First-principles data

a Ga vacancy with added H near the interface of amorphous HfO2 on amorphous InGa3Zn2O8 (3.0 Å into the amorphous InGa3Zn2O8 from interface 1) was studied in HSE06 hybrid DFT (remark: one site in one model; includes a wider rearrangement of the stack; the passivant doesn't stay bonded at the defect; its depth differs with its charge; not checked against measurements), where its passivation reaction energy (negative if exothermic) exchanging atoms with H2 molecules (Fermi level at mid-gap of amorphous InGa3Zn2O8) equals -2.21 eV.
O vacancy with added H near the amorphous HfO$_{2}$/amorphous In$_{3}$GaZn$_{2}$O$_{8}$ interface (at a depth of 1.2 Å in amorphous In$_{3}$GaZn$_{2}$O$_{8}$ from interface 1) was studied in HSE06 hybrid DFT (remark: one site in one model; the defect moves or rebonds away from this site; a lower structure may be missing; the passivant doesn't stay bonded at the defect; not checked against measurements), where its passivation reaction energy (negative if exothermic) exchanging atoms with H2 molecules (Fermi level at mid-gap of amorphous In3GaZn2O8) equals 0.24 eV.
O vacancy with added H near the amorphous SiO$_{2}$/amorphous InGaZnO$_{4}$ interface (model 2) (at a depth of 1.7 Å in amorphous SiO$_{2}$ from interface 1) was studied in r2SCAN meta-GGA (remark: one site in one model; includes a wider rearrangement of the stack; the passivant doesn't stay bonded at the defect; an unsure charge correction; not checked against measurements), where its passivation reaction energy (negative if exothermic) exchanging atoms with H2 molecules (Fermi level at mid-gap of amorphous InGaZnO4) equals -2.21 eV.
H added to a threefold-coordinated Si atom (bonded to three C) near the 4H-SiC(1$\bar{1}$00)–SiO$_{2}$ interface (site 0.3 Å into 4H-SiC from slab interface 1) was studied in HISS (remark: one site in one model; a lower structure may be missing; the same calculation in HSE06 missed its lab check), where its passivation reaction energy (negative if exothermic) exchanging atoms with H2 molecules (Fermi level at mid-gap of 4H-SiC) equals -1.64 eV.
Within HISS, a near-interfacial (V_O + 2 H) defect in the a-Al$_{2}$O$_{3}$/bixbyite In$_{2}$O$_{3}$(001) heterostructure (at a depth of 1.2 Å in amorphous Al$_{2}$O$_{3}$ from interface 1) (remark: one site in one model; a lower structure may be missing; the passivant doesn't stay bonded at the defect; includes a wider rearrangement of the stack; its depth differs with its charge; not checked against measurements) is found to have a passivation reaction energy (negative if exothermic) exchanging atoms with H2 molecules (Fermi level at mid-gap of bixbyite In2O3) of -3.27 eV.
complex of one oxygen vacancy and 2 hydrogen atoms near the a-Al$_{2}$O$_{3}$/a-InGaZnO$_{4}$ interface (at a depth of 1.4 Å in amorphous Al$_{2}$O$_{3}$ from interface 2) was studied in HISS (remark: one site in one model; a nearby site is lower; a lower state of another sort isn't counted; a lower structure may be missing; the passivant doesn't stay bonded at the defect; includes a wider rearrangement of the stack; an unsure charge correction; not checked against measurements), where its passivation reaction energy (negative if exothermic) exchanging atoms with H2 molecules (Fermi level at mid-gap of amorphous InGaZnO4) equals -3.57 eV.
Within HISS, an O vacancy with added 2 H near the interface of HfO2/SiO2 on Si0.75Ge0.25(001) strained to Si (in a-SiO$_{2}$, 0.1 Å from Si$_{0.75}$Ge$_{0.25}$/SiO$_{2}$ interface 1 at the top Si$_{0.75}$Ge$_{0.25}$(001) surface) (remark: one site in one model; not checked against measurements) is found to have a passivation reaction energy (negative if exothermic) exchanging atoms with H2 molecules (Fermi level at mid-gap of Si0.75Ge0.25) of -0.28 eV.
Within HSE06 hybrid DFT, an O vacancy with added H near the interface of amorphous Al2O3 on amorphous In3GaZn2O8 (0.4 Å into the amorphous Al2O3 from interface 1) (remark: one site in one model; a lower structure may be missing; the passivant doesn't stay bonded at the defect; includes a wider rearrangement of the stack; its depth differs with its charge; not checked against measurements) is found to have a passivation reaction energy (negative if exothermic) exchanging atoms with H2 molecules (Fermi level at mid-gap of amorphous In3GaZn2O8) of -1.64 eV.
Within r2SCAN meta-GGA, an O dangling bond (backed by one Si) with added H near the interface of SiO2 on Si(001) (model 4) (7.4 Å into the amorphous SiO2 from interface 1) (remark: one site in one model; a lower structure may be missing; the same calculation in HSE06 missed its lab check) is found to have a passivation reaction energy (negative if exothermic) exchanging atoms with H2 molecules (Fermi level at mid-gap of Si) of -2.50 eV.
complex of one oxygen vacancy and 2 hydrogen atoms near the a-HfO$_{2}$/a-InGaZn$_{4}$O$_{7}$ interface (at a depth of 1.8 Å in amorphous InGaZn$_{4}$O$_{7}$ from interface 1) was studied in HSE06 hybrid DFT (remark: one site in one model; a lower structure may be missing; the passivant doesn't stay bonded at the defect; not checked against measurements), where its passivation reaction energy (negative if exothermic) exchanging atoms with H2 molecules (Fermi level at mid-gap of amorphous InGaZn4O7) equals -3.53 eV.
a regular As-As bond with added 2 H near the interface of Al2O3 on As-terminated In0.5Ga0.5As(001) (1.2 Å into the In0.5Ga0.5As from interface 1, the upper As-terminated (001) face of In0.5Ga0.5As against Al2O3) was studied in HSE06 hybrid DFT (remark: one site in one model; includes a wider rearrangement of the stack; not checked against measurements), where its passivation reaction energy (negative if exothermic) exchanging atoms with H2 molecules (Fermi level at mid-gap of In0.5Ga0.5As) equals 0.02 eV.
Within HSE06 hybrid DFT, an N dangling bond (backed by two Si) with added H near the interface of nitrided SiO2 on Si0.75Ge0.25(110) strained to Si (located in Si$_{0.75}$Ge$_{0.25}$, interface 2 at a distance of 0.2 Å) (remark: one site in one model; the defect moves or rebonds away from this site; a lower structure may be missing; this method missed its lab check) is found to have a passivation reaction energy (negative if exothermic) exchanging atoms with H2 molecules (Fermi level at mid-gap of Si0.75Ge0.25) of -1.17 eV.
Within HSE06 hybrid DFT, an N DB (two Si backbonds) + H near the Si$_{3}$N$_{4}$/Si(001) interface (0.7 Å from interface 1 on the Si side) (remark: one site in one model; a lower structure may be missing; this method missed its lab check) is found to have a passivation reaction energy (negative if exothermic) exchanging atoms with H2 molecules (Fermi level at mid-gap of Si) of -1.42 eV.
an N dangling bond (backed by two Si) with added H near the interface of SiO2 on Si3N4 (5.1 Å into the amorphous Si3N4 from interface 1) was studied in HSE06 hybrid DFT (remark: one site in one model; a lower structure may be missing; not checked against measurements), where its passivation reaction energy (negative if exothermic) exchanging atoms with H2 molecules (Fermi level at mid-gap of amorphous Si3N4) equals -1.55 eV.